Calculated properties

M-phase (P21/c) Hf0.5Zr0.5O2 (100) film with 6 layers of metal ions and vacuum on both sides, layered Hf/Zr ordering, 1 adsorbed H2O per face, 27 Å² surface cell; r²SCAN+rVV10 (remark: not checked against measurements; sensitive to the arrangement of H); magnitude of the difference between its faces' vacuum levels 0.01 eV; change in ionisation energy from the bare film (from the bulk band edge, mean of both faces) -0.92 eV
the gas-phase dissociation HfF2(OH) → HfF(OH) + F; r²SCAN-D4//ωB97X-D3(BJ) (remark: not checked against measurements); bond dissociation energy at 0 K 6.95 eV
gas-phase EI fragmentation pathway SiF(OSiH3) + e⁻ → Si(OSiH3) + F⁺ + 2e⁻; B2GP-PLYP-D3(BJ)//ωB97X-D3(BJ) (remark: not checked against measurements); thermochemical threshold energy at 0 K 23.86 eV
L10 CdPd; RPBE + Boltzmann transport (remark: the same calculation in r2SCAN missed its lab check); phonon-limited resistivity at 673 K (along a) 11.7 μΩ cm; phonon-limited resistivity at 673 K (along c) 5.92 μΩ cm; phonon-limited resistivity at 673 K (averaged over directions) 8.84 μΩ cm
amorphous In-Ga-Zn oxide (In:Ga:Zn = 1:1:2), O atom (neighbours Zn at 1.95 Å (which has 4 O), Zn at 2.04 Å (4 O), In at 2.05 Å (5 O), In at 2.14 Å (6 O)), defect-free, quenched sample 1; LAK ΔSCF on r²SCAN geometries (remark: not checked against measurements; a learned potential made the glass); core-level O 1s binding-energy shift (relative to its element's mean in the defect-free film) -0.36 eV
an isolated pair of neutral Na and Rb atoms, lowest electronic state found, relative to the separate atoms; scalar-relativistic MP2 (remark: not checked against measurements); interaction energy (1.8 Å apart) 5.079 eV; interaction energy (2 Å apart) 2.653 eV; interaction energy (2.2 Å apart) 1.411 eV; interaction energy (2.4 Å apart) 0.708 eV; interaction energy (2.6 Å apart) 0.265 eV; interaction energy (2.8 Å apart) -0.032 eV
Si0.5Ge0.5(100)-(2×1), with one H on each dimer atom, etch step H2O2(g) → H2O (near the surface, with no covalent bond to it) + O (on the site's own Ge and its neighbour Si), with the surface's Ge-Si (the named bond) parted (the first reaction of H2O2 near the Ge-Si dimer bond of (*Si)2(*SiH)GeH), at a site where one Si atom starts bonded to H at 1.49, Ge at 2.38, Ge at 2.39, Ge at 2.44 Å, 1.22 nm² cell; transition-state theory on HSE06-D3(BJ)//r²SCAN+rVV10 (remark: r2SCAN+rVV10 missed its lab check on barriers; another bond may react more easily; one random arrangement of the alloy); log10 of the rate of crossing the barrier in s⁻¹ (from the gas at 1 Torr, per free site, 25 °C) -12.1; log10 of the rate of crossing the barrier in s⁻¹ (from the gas at 1 Torr, per free site, 250 °C) -5.9; log10 of the rate of crossing the barrier in s⁻¹ (from the gas at 1 Torr, per free site, 600 °C) -2.3; log10 of the rate constant of crossing the barrier in s⁻¹ (from the adsorbed state, 25 °C) -5.4; log10 of the rate constant of crossing the barrier in s⁻¹ (from the adsorbed state, 250 °C) 2.0
gas-phase reaction Pd(acac)2 + NH3 → Pd(NH2)(acac) + Hacac, acac: acetylacetonato; ωB97M-V//PBE0-D3(BJ) (remark: not checked against measurements); reaction enthalpy at 298 K 166.5 kJ/mol; Gibbs energy of reaction at 298 K and 1 bar 146 kJ/mol; Gibbs energy of reaction at 500 K and 1 bar 130 kJ/mol; Gibbs energy of reaction at 700 K and 1 bar 114 kJ/mol
hexagonal GaN (P6_3mc), wurtzite-type, equal biaxial tensile strain parallel to (10-10), out-of-plane lattice parameter optimized; DFT (r2SCAN) (remark: past the first instability in r2SCAN); volume change (at 14% biaxial strain) 21.6 %; volume change (at 16% biaxial strain) 24.9 %; volume change (at 18% biaxial strain) 28.5 %; volume change (at 20% biaxial strain) 31.7 %
bare Mo(110) surface, Cl atom (bonded to Ta) of intact adsorbed TaCl5, θ = 0.89 nm⁻²; r²SCAN ΔSCF on r²SCAN+rVV10 geometries (remark: not checked against measurements; at best metastable, as a reacted form is lower; a charge-transfer final state, so the main line may lie higher); core-level Cl 2p3/2 binding-energy shift (relative to Cl bonded to Ta in gaseous TaCl5, 2.27 Å from its heavy neighbour, after adding the adsorbate-free surface's work function) -4.18 eV; final-state (screening) part of the Cl 2p3/2 shift (relative to Cl bonded to Ta in gaseous TaCl5, 2.27 Å from its heavy neighbour, after adding the adsorbate-free surface's work function) -1.97 eV
[TiBr(OH)3(H2O)2] in water, distorted octahedral singlet complex; B3LYP-D4/C-PCM with no outer waters; bond length from Ti to Br 2.701 Å; shortest bond length from Ti to hydroxide 1.812 Å; longest bond length from Ti to hydroxide 1.848 Å; shortest bond length from Ti to water 2.231 Å; longest bond length from Ti to water 2.240 Å
wurtzite CdS, cadmium-site indium; HSE06 + a hydrogenic model with r²SCAN's band mass (remark: this method missed its lab check); transition level above valence band (+1/0) 2.20 eV; transition level below conduction band (+1/0) 0.03 eV; vs measured: CdS (P63mc): defect level below the conduction band = 0.03 eV (for In, donor, on Cd site), defect level below the conduction band = 0.03 eV (for In, donor)
clean Cu(111) surface after uptake of 9.1 O atoms/nm², 0.66 nm² surface cell; r²SCAN+rVV10 (remark: a rebuilt layer, which a real surface needn't reach); mean Bader charge before the modification (surface Cu bonded to 1 O of the added atoms) 0.01 e; mean Bader charge after the modification (surface Cu bonded to 1 O of the added atoms) 0.24 e; mean length of the intact back bonds to Cu before the modification (surface Cu bonded to 1 O of the added atoms) 2.514 Å; mean length of the intact back bonds to Cu after the modification (surface Cu bonded to 1 O of the added atoms) 2.577 Å
hydrogen-covered 2×1 silicon (001) surface, band of the twist of GeH2 bonded to two Si (mixed with the wag of GeH2 bonded to two Si; one mode per cell) at the reacting site before the step H* + H* → H2(g) (with one atom from each of two neighbouring top atoms that aren't dimerised (SiH-H and GeH-H); each site atom also has an outer H), cell area 2.4 nm²; r²SCAN+rVV10 (remark: not checked against measurements; this method's intensities are noisy on Si and Ge, and weak ones by twofold or more); infrared intensity (per cell, field normal to the surface) 0.1 km/mol
a-Si3N4 with an areal density of 4.3 per nm² for NH2 and 4.3 per nm² for NH, reaction [C2H2O2]H* + RuO4 → [C2H2O2]ORuO2(OH)* at a full inhibitor layer of acetic acid (bound by AcOH + NH2* → C2H3O2* + NH3; 4.3 per nm²), 1.16 nm² supercell; HSE06-D3(BJ)//r²SCAN+rVV10 (remark: not checked against measurements; its edge-sharing tetrahedra may be unusually reactive; one patch of a glass that a learned potential made; the slab has a lower form); reaction energy (from the separated reactants to the adsorbed products) -1.92 eV
a-InGaZnO (In:Ga:Zn = 4:2:3), O atom (bonded to 2 In and 2 Zn; 2.78 Å from the defect) at an O vacancy holding one H (charge +1; as H on metal; the missing O was bonded to 3 In and 1 Zn; nearest metals In at 2.1 Å, In at 2.3 Å, Zn at 2.3 Å, In at 2.4 Å and Zn at 3.2 Å); HSE06 on r²SCAN geometries (remark: such values missed their lab check; a learned potential made the glass); quadrupole coupling C_Q of ¹⁷O 2.56 MHz
bare Ru(0001), reaction aniline → C6H6N* + H* (by C-H scission), 1.01 nm² cell, gas at 10 Pa; transition-state theory on optB88-vdW//r²SCAN+rVV10 (remark: r2SCAN+rVV10 missed its lab check on sticking probabilities; assumes that the H is carried off); log10 of the net rate per site in s⁻¹, ignoring competing reactions (150 °C) 3.1; log10 of the net rate per site in s⁻¹, ignoring competing reactions (250 °C) 4.3; log10 of the net rate per site in s⁻¹, ignoring competing reactions (350 °C) 4.3; log10 of the net rate per site in s⁻¹, ignoring competing reactions (450 °C) 4.3
Rh(cyclo[C(CHCH3)CHCHCHCH])(CO)2 adsorbed on Rh(111); r²SCAN+rVV10//rev-vdW-DF2 (remark: the same calculation in rev-vdW-DF2 missed its lab check; a ligand is bound by another atom than usual; some starts fell apart, so it may be short-lived; the slab's lower magnetic state isn't used); formation energy (against Rh(s), CH4(g), H2O(g) and H2(g)) 8.35 eV
N dangling bond (backed by two Si) with added F near the interface of nitrided SiO2 on Si(001), distance from interface 2 into the amorphous SiO2: 2.0 Å; hybrid DFT (HSE06) (remark: one site in one model; the site was built around H, so may be tight; a lower structure may be missing; not checked against measurements); passivation reaction energy (negative if exothermic) exchanging atoms with F2 molecules (Fermi level at mid-gap of Si) -1.08 eV; passivation reaction energy (negative if exothermic) from HF, releasing 1/2 H2 (Fermi level at mid-gap of Si) 1.83 eV
the gas-phase reaction ZrEt4 + H2S → ZrEt3(SH) + C2H6; ωB97M-V//PBE0-D3(BJ) (remark: not checked against measurements; the barrier from the reactants' complex may be much higher); activation enthalpy at 298 K (one step, from separated reactants) 2.5 kJ/mol; Gibbs energy of activation at 298 K and 1 bar (one step, from separated reactants) 57 kJ/mol; Gibbs energy of activation at 500 K and 1 bar (one step, from separated reactants) 93 kJ/mol; Gibbs energy of activation at 700 K and 1 bar (one step, from separated reactants) 128 kJ/mol
cubic Al3Li (Pm-3m), antisite disorder, LRO parameter 0.00, ordered = 1, random = 0; r²SCAN on PBEsol geometries; rough share of the projected density of states at the Fermi level (on Li) 17 %; rough share of the projected density of states at the Fermi level (on Al) 83 %
sellaite (F2Mg), fluorine-site carbon, chemical potentials referenced to the elemental phases; rev-vdW-DF2 with HSE06 band edges (remark: not checked against measurements); formation energy with Fermi level in mid gap 11.47 eV; most stable charge with Fermi level in mid gap 0.00 e
initially clean (010) facet of α-phase MoO3 with HF adsorbed to a surface density of 0.8 × 10¹⁴ molecules/cm², reaction HF(g) → HF(surface, split or whole), 1.29 nm² surface cell; HSE06//r²SCAN+rVV10 (remark: not checked against measurements; the slab may be too thin); mean reaction energy (from zero up to this coverage) -0.06 eV
Ge, bismuth–vacancy pair, spin-polarized, total moment 1 μB at charge state -2 and 0 μB at charge state -3; HISS (remark: such values missed their lab check); relaxation energy (charge -2, from the geometry of charge -3) 0.07 eV; Huang Rhys factor (charge -2, from the geometry of charge -3) 6.7; effective phonon energy (charge -2, along the -2/-3 configuration coordinate) 11 meV; relaxation energy (charge -3, from the geometry of charge -2) 0.10 eV; Huang Rhys factor (charge -3, from the geometry of charge -2) 8.4; effective phonon energy (charge -3, along the -2/-3 configuration coordinate) 12 meV
cubic Ir (Fm-3m), free-standing 0.77 nm thick (100) film, thickness: 4 atomic layers, top-side adsorbate: ordered N at 6.7 atoms/nm², temperature: 300 K, transport direction: [011]; PBEsol + non-self-consistent spin-orbit coupling on rescaled r²SCAN geometries (remark: not checked against measurements); ballistic conductance per width (Fermi level shifted by -0.2 eV) 12.4 G₀/nm; ballistic conductance per width (Fermi level shifted by -0.1 eV) 12.8 G₀/nm; ballistic conductance per width (Fermi level shifted by +0.1 eV) 11.1 G₀/nm; ballistic conductance per width (Fermi level shifted by +0.2 eV) 11.1 G₀/nm
added indium atom in borosilicate glass with B:Si = 4:15, net charge +3, Fermi energy at midgap, cell average over ground-state sites; DFT (r2SCAN) (remark: not checked against measurements; the glass is a bond-switching model); solution energy (against bulk In) 7.43 eV; solution energy (against a free In atom) 5.04 eV
hydroxylated monoclinic HfO2(-111), with 2.3 terminal OH and 2.3 bridging OH per nm², C atom (bonded to 3 H and C) of intact adsorbed BuNH2, coverage 0.76 per nm²; r²SCAN on r²SCAN+rVV10 geometries; Bader charge of C (ground state) 0.04 e; Bader charge of C (with the core hole, counting its charge) -1.10 e; adsorbate's gain of Bader electrons with the core hole (which overstates the charge transfer) 0.07
a-InGaZnO (In:Ga:Zn = 3:1:1), O atom (bonded to 4 In; 3.49 Å from the defect) at an O vacancy holding one H (charge -1; as H on metal; the missing O was bonded to 3 In and 1 Ga; nearest metals Ga at 1.4 Å, In at 2.0 Å, In at 2.5 Å, In at 3.6 Å and Ga at 3.9 Å); DFT (r2SCAN) (remark: not checked against measurements; a learned potential made the glass; metals trap two of the electrons, and in HSE06 such forms are almost never as stable as charge +1; without the cell's charged background, about 0.2 eV higher per unit of positive charge; with the core hole its sign may differ); initial-state O 1s binding-energy shift (relative to its element's mean in the defect-free film) -0.46 eV; initial-state O 1s binding-energy shift (relative to the same atom without the defect) 0.03 eV
adsorbed iridium cluster of 4 atoms on clean ZrN(100), not reacted with the substrate; r²SCAN+rVV10 (remark: this method missed its lab check); energy of the heaped or upright form less the flat-lying form -1.10 eV
amorphous In-Ga-Zn oxide (In:Ga:Zn = 1:3:2), nearest metal to an H on metal at an O vacancy holding two H (charge +2); LAK ΔSCF on r²SCAN geometries (remark: not checked against measurements; a learned potential made the glass; without the cell's charged background, about 0.2 eV higher per unit of positive charge; some sites include a lasting rearrangement of the glass); core-level Ga 2p binding-energy shift (relative to its element's mean in the defect-free film, mean over 6 sites where that is Ga) 0.44 eV; core-level Ga 2p binding-energy shift (relative to its element's mean in the defect-free film, lowest of 6 sites where that is Ga) -0.20 eV; core-level Ga 2p binding-energy shift (relative to its element's mean in the defect-free film, highest of 6 sites where that is Ga) 0.89 eV
orthorhombic HfO2(100) on amorphous SiO2, O atom (bonded to 1 Si at 1.66 Å and 2 Hf at 2.06 to 2.32 Å; 2.9 Å from the defect's centre; 0.2 Å into the amorphous SiO2 from the interface) at interstitial O (charge -2; 0.6 Å into the amorphous SiO2 from the interface) in a stack; HSE06 ΔSCF (remark: atoms' shifts narrowly missed their lab check; one small model of the interface); core-level O 1s binding-energy shift (relative to the same atom without the defect) -0.56 eV
[WO2Cl(OH)(H2O)2] = [WO2Cl(OH)2(H2O)]⁻ + H⁺ in aqueous solution; PBE0-D3(BJ)/SMD//B3LYP-D4 with 12 explicit outer waters (remark: the same calculation in ωB97M-V/SMD missed its lab check; the method's mean absolute error on like measurements is 2.2 log units); pKa at 25 °C 0.8